CoAg [P-6m2], -3.6% uniaxial strain along [1-100], other dimensions held
functional: DFT (PBE)
magnetic moment: 0.8 μB per atom